gallium mononitride (Cmc2_1), point defect Zn_Ga, (11-20)-oriented, in-plane biaxial strain of -1.2%, 1 of 16 sites doped
functional: PBEsol0
remark: doubtful
net spin moment of the cell: 0.250 μB
largest spin moment on one atom: 0.053 μB

CdInGaSe4 (cadmium indium gallium selenide) (I-4), point defect Sn_Ga, 1 in every 5 substituted
functional: r²SCAN
remark: doubtful: the moment doesn't fit the electron count, so bands are partly filled on this k-mesh
net spin moment of the cell: 0.750 μB
largest spin moment on one atom: 0.110 μB

ScAl5N6 (scandium aluminum nitride) (Cm), neutral point defect V_N (site 1 of 6), calculated in a cell of 36 atoms
functional: GGA-PBEsol
net spin moment of the cell: 0.999 μB
largest spin moment on one atom: 0.223 μB

ordered Mg0.5Zn0.5O (P3m1), point defect Al_Mg (site 2 of 3), 16.7% Al doping
functional: GGA-PBEsol
remark: doubtful
net spin moment of the cell: 0.157 μB
largest spin moment on one atom: 0.024 μB

GaSc3N4 (P-43m), neutral Sc vacancy, 32-atom cell
functional: GGA-PBE
net spin moment of the cell: 3 μB
largest spin moment on one atom: 0.549 μB

SnHfS2Se2 (P3m1), vanadium at the Sn position, 1 in every 4 substituted
functional: LDA+U
remark: doubtful
net spin moment of the cell: 0.000 μB
largest spin moment on one atom: 0.005 μB

ordered Al1.5Ga0.5O3 (Cm), point defect Pb_Al (site 1 of 3), 1 in every 9 substituted
functional: optB86b-vdW
net spin moment of the cell: 0.944 μB
largest spin moment on one atom: 0.264 μB

Sn2SO3 (R-3m), neutral point defect V_Sn (6-fold site), calculated in a cell of 24 atoms
functional: SCAN
net spin moment of the cell: 4 μB
largest spin moment on one atom: 0.638 μB

ordered Mg0.5Cd0.25Zn0.25O (P4mm), point defect Au_Zn, 1 in every 4 substituted
functional: GGA-PBE
remark: doubtful
net spin moment of the cell: 0.232 μB
largest spin moment on one atom: 0.093 μB

Ba2LuNbO6 (Fm-3m), neutral Ba vacancy, 30-atom cell
functional: GGA-PBE
net spin moment of the cell: 1.909 μB
largest spin moment on one atom: 0.166 μB

GeSiO4 (P-421m), neutral Si vacancy, 24-atom cell
functional: PBEsol+D3(BJ)
remark: doubtful: the moment doesn't fit the electron count, so bands are partly filled on this k-mesh
net spin moment of the cell: 3.576 μB
largest spin moment on one atom: 0.363 μB

Sc4SSe3Te2, As substituting for Te in a sheet, 1 in 4
functional: GGA-PBEsol
remark: doubtful
net spin moment of the cell: 0.000 μB
largest spin moment on one atom: 0.000 μB

orthorhombic MgGeN2 (Pna21), neutral N vacancy (site 2 of 2), 32-atom cell
functional: DFT-LDA
net spin moment of the cell: 1 μB
largest spin moment on one atom: 0.305 μB

ordered ZnSi0.75Ge0.25N2 (P1), neutral point defect V_Zn (site 1 of 4), calculated in a cell of 32 atoms
functional: GGA-PBEsol
net spin moment of the cell: 2 μB
largest spin moment on one atom: 0.246 μB

Ca4BiAs (calcium bismuth arsenide) (I4mm), point defect Ni_As, 1 in every 5 substituted
functional: DFT-LDA
remark: doubtful
net spin moment of the cell: 0.000 μB
largest spin moment on one atom: 0.000 μB

InGaAl4N6 (indium gallium aluminum nitride) (P3m1), neutral point defect V_N (site 1 of 6), calculated in a cell of 36 atoms
functional: LAK
remark: doubtful
net spin moment of the cell: 1 μB

Al2PAs (P3m1), neutral As vacancy, 36-atom cell
functional: GGA-PBE
remark: doubtful
net spin moment of the cell: 0.332 μB
largest spin moment on one atom: 0.018 μB

lanthanum yttriate (P-3m1), point defect Sr_La, 1 in every 6 substituted
functional: DFT-LDA
net spin moment of the cell: 1 μB
largest spin moment on one atom: 0.151 μB

Cs2CuNbSe4 (cesium copper niobium selenide) (Fddd), point defect Zn_Cu, 25% Zn doping
functional: r²SCAN
net spin moment of the cell: 1 μB
largest spin moment on one atom: 0.311 μB

ordered Sr3Al0.5Ga0.5N3 (P-6), point defect Si_N (next to 1 Ga), 1 in every 12 substituted
functional: r²SCAN+D3(BJ)-ATM
net spin moment of the cell: 1 μB
largest spin moment on one atom: 0.198 μB

tetragonal zirconium oxide, point defect Y_Zr, 1 in every 8 substituted
functional: GGA-PBE
net spin moment of the cell: 0.942 μB
largest spin moment on one atom: 0.064 μB

BiSbSeTe2, Zn substituting for Sb in a sheet, 14.3% Zn
functional: HSE
remark: doubtful
net spin moment of the cell: 1 μB

Si2GeN4 (P1), neutral Si vacancy (site 8 of 8), 28-atom cell
functional: GGA-PBE
net spin moment of the cell: 4 μB
largest spin moment on one atom: 0.636 μB

ordered In0.5Ga0.25Al0.25N (I-4), point defect Cd_Ga, 1 in every 4 substituted
functional: r²SCAN
remark: doubtful
net spin moment of the cell: 0.335 μB
largest spin moment on one atom: 0.068 μB